DFT results

crystal, symmetry, theory, net magnetic moment μ [Bohr magnetons per atom]
CoNpI₆, C2/m, r2SCAN+U+rVV10, 0.00
Sc₅Ga₆Al, Immm, DFT-r2SCAN, 0.00
Sr₂PdNpO₆, C2/m, DFT-r2SCAN, 0.00
Mg₁₄ZnVO₁₆, P4/mmm, r2SCAN+U, 0.00
4H-niobium(IV) selenide, P6̄m2, r2SCAN+rVV10, 0.02
Cs₃U₂NpS₉, P3̄m1, r2SCAN+rVV10, 0.07
CoPt₅Sb, P4/mmm, DFT-r2SCAN, 0.00
Sc2CrInC, P4/mmm, DFT-r2SCAN, 0.00
MnTiF₆ (manganese(II) hexafluorotitanate), Fm3̄m, r2SCAN+U, 0.00
KCuPuTeS₂, P2₁/m, r2SCAN+rVV10, 0.00
IrF₄ (iridium(IV) fluoride), P2₁2₁2₁, DFT-r2SCAN, 0.20
Ni6InP, R-3m, DFT-r2SCAN, 0.00